Computed values

| compound | symmetry | system | theory | remark | result |
|---|---|---|---|---|---|
| orthorhombic Pb3ZnS4 | Pmm2 | - | mBJ | - | calculated band gap 1.24 eV |
| CaFeOTe | P21/m | +2% biaxial strain in the (001) plane, other dimensions held | HSE06 | - | total magnetic moment per atom 0.00 μB/atom |
| cubic Mn2Ir | Fd-3m | - | HSE06 | - | total magnetic moment per atom 1.09 μB/atom |
| Cs2SCl4Br2 | I4/mmm | - | PET-OMat-S (machine-learned potential) | - | volume per atom 34.1 Å^3/atom |
| Nb2SSeTe2 | P3m1 | P3m1 order with 20% unlike pairs | optPBE-vdW | doubtful: it includes the strain energy of another functional's geometry | E_f -0.71 eV/atom |
| trigonal AgIrS2 | P-3m1 | lattice fixed to that of NaIrS2 | r2SCAN+D3(BJ) | - | calculated direct gap Eg,dir 0.915 eV |
| Ga4NbSe8 | C2/m | - | PBEsol+DMFT | - | calculated band gap 0.00 eV |
| tetragonal Ta4CO2N | P4/mmm | - | PBEsol | - | volume per atom 11.3 Å^3/atom |